Computed values

compound	space group	system	theory	result
YScN2	I41/amd, #141	-	DFT-LDA	enthalpy of formation -2.22 eV atom⁻¹
(100)-oriented AcOBr surface	P4/nmm, #129	10.7 Å slab	HSE	EA 1.39 eV
Nb4RuRhAl6	P-3m1, #164	-	GGA-PBEsol	atomic volume 15.2 Å^3/atom
TeAsI	P21/m, #11	neutral arsenic-on-iodine antisite defect, 24-atom cell, μ_i = μ_i(pure element)	rVV10	formation energy 2.27 eV
NiAl2O4	I41/amd, #141	cobalt dopant on a nickel site, 1-in-4 replacement	GGA-PBEsol	density of states N(E) averaged over approximately E_F ± 0.4 eV 0.428 states/eV per atom; spin polarization ratio near the Fermi energy -99.94 %; net magnetic moment of the simulation cell (spin only) 9 μ_B; largest on-site spin moment 2.477 μ_B
(11-20)-oriented η-Ti3N2 surface	-	4.5 Å slab	PET-MAD-S 1.6 (machine-learned potential)	surface energy σ 2.91 J m⁻²
CdZn5S2Se4	P1, #1	-	DD-RSH-CAM	calculated largest gap near E_F 2.812 eV; calculated occupied-unoccupied gap 2.812 eV
TiAu2	I4/mmm, #139	platinum dopant on a titanium site, 1-in-9 replacement	r2SCAN+rVV10	density of states N(E) averaged over approximately E_F ± 0.4 eV 0.593 states/eV per atom; spin polarization ratio near the Fermi energy 19.25 %; net magnetic moment of the simulation cell (spin only) 3.298 μ_B; largest on-site spin moment 0.612 μ_B
(010)-oriented Na4TlI5 surface	Immm, #71	13.2 Å slab	HSE	calculated band gap 4.21 eV
(11-20)-oriented RuCo3Cu surface	R3m, #160	7.6 Å slab	GGA-PBEsol	mean distance to the closest neighbouring atom 2.374 angstrom; film thickness measured between the outermost atomic centers 6.295 angstrom; shortest interatomic contact 2.308 angstrom
HfSnPtS6	-	antimony dopant on a platinum site in a sheet, 1-in-4 replacement	r²SCAN	cell length a 6.279 angstrom; thickness excluding van der Waals radii 2.934 angstrom; average distance from the impurity site to the 6 nearest atoms 2.588 angstrom; per-atom area change ΔA/A_0 1.499 %
Cu2AlGaBr8	C2, #5	-	DFT-LDA	atomic volume 26.1 Å^3/atom
Ca2Zn7In	C222, #21	lithium dopant on a zinc site (site 3 of 5), 1-in-21 replacement	r²SCAN	energy of substitution -0.06 eV
TiGeO4	Pmmm	N substituting for O (next to 3 Ge), 6.25% N	GGA-PBEsol	calculated largest gap near E_F 0.725 eV; calculated occupied-unoccupied gap 0.725 eV
(100)-oriented Zr2InAl surface	I-4m2, #119	4.1 Å slab	HSE12s	vacuum work function 3.73 eV
WAs2	C2/m, #12	bromine dopant on an arsenic site (6-fold site), 1-in-24 replacement	PET-MAD-S 1.6 (machine-learned potential)	energy of substitution 1.71 eV